Calculations on CF3CHO adsorbed on the Ir(100) surface with rev-vdW-DF2 yield an adsorption zero-point energy difference, adsorbed minus free state of -0.03 eV, a net atoms-in-molecules (AIM) charge of the adsorbate of -0.67 e, an adsorbate-induced work function change, one adsorbate per 1.19 nm² of 0.13 eV and a harmonic ν_max of the adsorbate of 1706 cm⁻¹.